When the (010) surface of GdO2 (C2/m) (3.9 Å film) is calculated with HISS, the largest spin moment on one atom is 6.883 μB. We ran HSE06 hybrid DFT on a substitutional Ir impurity at the Nb site in Ba2LaNbO6 (C2/m, monoclinic) (1 in 4) (remark: doubtful: two programs disagree under PBEsol) and found that its largest spin moment on one atom is 1.046 μB. When a sheet of Hf2VS6 (R-3, rhombohedral) (2 layers) is calculated with HSE06+D3(BJ), the largest spin moment on one atom is 1.045 μB. We ran HISS on Sm2O3 (P-3m1, trigonal) and found that its largest spin moment on one atom is 4.898 μB. When the (010) face of double perovskite Ca2ScOsO6 (8.4 Å film) is calculated with HISS (remark: not the ground state), the largest spin moment on one atom is 1.756 μB. We ran HSE12 on the (001) face of CrSbS3 (Pnma, orthorhombic) (12.5 Å film) and found that its largest spin moment on one atom is 3.032 μB. We ran optPBE-vdW on FeB2O4 (C2/c) (remark: not the ground state) and found that its largest spin moment on one atom is 3.605 μB. When the (001) face of TlFeBr4 (Pnna, orthorhombic) (10.1 Å film) is calculated with DFT (PBEsol) (remark: not the ground state), the largest spin moment on one atom is 3.640 μB.